Calculated properties

compound; space group; functional; result
Bi2MnHo6; P-62m; r2SCAN; enthalpy of formation -0.56 eV per atom
Sn5Nb3Cs; P6/mmm; r2SCAN; net magnetic moment μ 0.00 μ_B/atom
CoPd7; I4/mmm; r2SCAN; "ρ 11.43 g cm⁻³; energy above the lowest-energy combination of other phases 11 meV atom⁻¹; E_coh 4.19 eV per atom; electronic density of states at the Fermi level N(EF) 1.01 per eV per atom"
Y2Ba2O5; Ima2; r2SCAN; "shear modulus 42 GPa; Young's modulus of elasticity 110 GPa"